Compound  Space group  Method  Real relative permittivity (n² − k²) at 633 nm  Imaginary relative permittivity (2nk) at 633 nm
LaNi2Au  Pmma  DFT-r2SCAN  -1.6  19
NiAuSe2  P63/mmc, No. 194  DFT-r2SCAN  8.5  9.1